[HSE06 hybrid DFT] NaTl2Br3 (Immm): calculated energy gap = 3.01 eV
[GW (G0W0@r2SCAN)] cubic ordered InAs₀.₂₅P₀.₇₅ (P-43m): calculated energy gap = 1.14 eV
[HSE06 hybrid DFT] monoclinic MoOCl₃ (P2₁/c): calculated energy gap = 2.71 eV
[HSE06 hybrid DFT] C12H10CuIN6 (P-1): calculated energy gap = 2.27 eV